monoclinic P21/c HfO₂ co-doped with Al (6.25%) and Nb (6.25%) on the cation sublattice, on a (001) polar-phase template at -2% epitaxial strain, in its own energetically favored orientation, one Hf₂₈Al₂Nb₂O₆₄ quasirandom configuration by DFT-PBEsol (remark: not checked against measurements) → shortest lattice parameter of the pseudocubic cell 4.881 Å, intermediate pseudocubic lattice parameter 5.126 Å, longest pseudocubic lattice parameter 5.317 Å
H/Si(100)-(2×1) (two H per dimer, one on each atom), one impact of a neutral 25 eV He atom, incident along the normal, on a line that passes 1.92 Å from Si 1.2 Å below the top and 0.14 Å from Si 2.5 Å below the top, slab at 0 K, at the moment of the greatest force on the projectile by DFT-r2SCAN (remark: not checked against measurements; the pseudopotentials make the closest collision's repulsion too low; one trajectory, not a mean) → potential energy V (zero for the slab at rest with the projectile far away) 21.87 eV
amorphous SiO2 with 4.1 F per nm², etch step (*O)SiF3 + HF(g) + HF(g) → *OH + HF(g) + SiF4(g) (HF breaking the last Si-O back bond, with a second HF as the proton's relay; once the site has reacted with 1 HF), at the Si that starts bonded to F at 1.56, F at 1.57, F at 1.57 and O at 1.61 Å, whose 1.61 Å bond breaks, 1.45 nm² cell by HSE06-D3(BJ)//r2SCAN+rVV10 (remark: not checked against measurements; one patch of a glass that a learned potential made; one site of one small amorphous model; the surface is metastable, as it has a lower form) → coadsorption energy E_coads of both reactant molecules (negative = bound) -0.60 eV, relative energy of the separated products (separated reactants = 0) -0.18 eV, net energy change from separated reactants to separated products at the best site located -0.23 eV, energy of the adsorbed products relative to the separated reactants -0.83 eV, energy cost of releasing both volatile products from the surface into the gas phase 0.64 eV
alpha-Al₂O₃ (R3̄c), substitutional carbon on the oxygen site (CO), spin-1/2 center with charge +3 and roughly C1 symmetry by DFT-HSE06 → net unpaired spin on all aluminum atoms combined 0.10 electrons, net unpaired spin on all carbon atoms combined 0.62 electrons, net unpaired spin on all oxygen atoms combined 0.28 electrons
Si(CH₃)₃(OC(CH₃)(CHC(CH₃)(O)))* on Ir(111) by rev-vdW-DF2 (remark: this method missed its lab check) → surface binding energy of the adsorbate, E_b (negative if bound) -2.21 eV, ΔE_form (ref. CH₄(g), H₂O(g), SiH₄(g), H₂(g)) 3.50 eV
Ru(0001), with a full layer of H in fcc hollows, C atom (in C6H16N, which has no bond to the surface; bonded to 2 H, N and C; one of 3 alike) of reacted NEt3 (turned into C6H16N (with H from the slab, with no bond to the surface)), coverage 0.99 per nm² by PBEsol ΔSCF on r2SCAN+rVV10 geometries (remark: its lab check passed, but had no case like this; other products may be lower; the hole is probably overscreened in this small cell; a charge-transfer final state, so the main line may lie higher) → C 1s binding energy (referenced to the Fermi level, calibrated to one measured line) 287.62 eV
overlayer of NH₃ on Si-terminated TaSi₂(101̄2), 1.53 nm² of surface per periodic cell by rev-vdW-DF2 → WF at 0.7 per nm² 4.34 eV, q_Bader per adsorbate (average, 0.7 nm⁻²) 0.05 e, WF at 2.6 per nm² 3.11 eV, q_Bader per adsorbate (average, 2.6 nm⁻²) 0.00 e, WF at 3.9 per nm² 2.90 eV, q_Bader per adsorbate (average, 3.9 nm⁻²) -0.03 e
monoclinic HfO₂ (P2₁/c), substitutional tungsten on the hafnium site (WHf), net spin moment: 1 μB for charge +1, 2 μB for charge 0 by HISS (remark: such values missed their lab check) → vertical emission energy for recombination of a conduction band electron with the defect in charge state +1 1.60 eV, vertical optical ionization energy, electron to the conduction band, initial charge state 0 3.72 eV
MnP-type NiSi, gallium–vacancy complex (GaNi–VNi), most stable configuration on the diffusion path by RPBE (remark: a rival form or path lies close; not checked against measurements) → V_rel 2.4 Å3
gaseous WF2(NH2), name: amidodifluorotungsten by CCSD(T)//ωB97X-D3(BJ) (remark: not checked against measurements; a ground state's spin is unsure) → vertical ionization energy 7.87 eV, adiabatic ionisation potential (AIP) 7.83 eV, electron affinity (vertical) 0.53 eV, electron affinity (adiabatic) 0.85 eV
InGaZnO₄ (amorphous, quench rate = 270 K/ps), Zn atom (bonded to 4 O and 1 H; to 4 O without the defect; 2.10 Å from the defect) at interstitial H (charge -1; as H on metal; nearest metals In at 1.8 Å, Zn at 2.1 Å, In at 2.8 Å, Ga at 3.1 Å and Zn at 3.3 Å) by DFT-r2SCAN (remark: not checked against measurements; a learned potential made the glass; usually not the lowest form at this charge; includes a lasting rearrangement of the glass; without the cell's charged background, about 0.2 eV higher per unit of positive charge; with the core hole its sign may differ) → initial-state chemical shift of the Zn 1s binding energy from its mean in the defect-free film -0.62 eV, initial-state Zn 1s core-level shift (CLS) from the same atom's binding energy in the pristine structure 0.00 eV
the reaction Al(CH2CHCH2)(CH3)2* → Al(CH2CHCH2)(CH3)* + CH3* on Al/Ni-terminated NiAl(110) by RPBE//rev-vdW-DF2 (remark: this method puts whole depositions too far uphill) → reaction energy relative to isolated adsorbed species, without coadsorbate interactions 0.00 eV